| crystal | case | method | remark | residual outward E_trans of escaped BrAl (est., E_recoil = 5.424 eV) [eV] | residual outward E_trans of escaped BrAl (est., E_recoil = 5.726 eV) [eV] |
|---|---|---|---|---|---|
| initially bare Al(110), then modified (added Br: 17.8 per nm²) | recoil ejection of Br from the surface, kick along the outward normal to the Br atom, which has 1 Br-Al bond to the surface and is outermost, 0.90 nm² cell at 0 K | r2SCAN molecular dynamics | not checked against measurements | 0.56 | 0.61 |